DFT results

r2SCAN+rVV10 run on pyridine adsorbed on GaN(10-10), with one NH2 on each top Ga and one H on each top N, molecular adsorption, coverage 1.01 nm⁻² finished: closest H···N hydrogen-bonding contact, surface N-H as donor = 2.22 Å
r2SCAN+rVV10 run on MeOH adsorbed on β-Si3N4(0001) with 6.0 Si-H and 6.0 NH per nm², molecular adsorption, coverage 0.67 nm⁻² finished: minimum H-bond length, adsorbate O-H···N (H···acceptor distance) = 2.06 Å, largest change in O-H bond length on adsorption = 0.015 Å, largest change in C-H bond length on adsorption = 0.008 Å, largest change in C-O bond length on adsorption = 0.001 Å
r2SCAN+rVV10 run on OH on AlN(10-10) with NH₂ on all top Al sites and H on all top N sites, one per site, molecular adsorption, coverage 1.08 nm⁻² finished: min. d(H···O), H-bond with surface N-H as the donor = 1.66 Å, largest change in O-H bond length on adsorption = -0.013 Å
r2SCAN+rVV10 run on SiH₂I₂ on hydroxylated β-Ga₂O₃(010) with 5.8 μ1-OH and 5.8 bridging OH per nm², molecular adsorption, coverage 0.73 nm⁻² (remark: at best metastable, as a reacted form is lower in r2SCAN+rVV10) finished: min. d(H···I), H-bond with surface O-H as the donor = 2.81 Å, largest change in I-Si bond length on adsorption = 0.019 Å, largest change in Si-H bond length on adsorption = -0.006 Å
r2SCAN+rVV10 run on EtOH adsorbed on Si(111), with one F on each top Si atom, coverage 0.87 per nm², intact (remark: an idealized termination) finished: minimum H-bond length, adsorbate O-H···F (H···acceptor distance) = 1.87 Å, largest change in C-O bond length on adsorption = 0.017 Å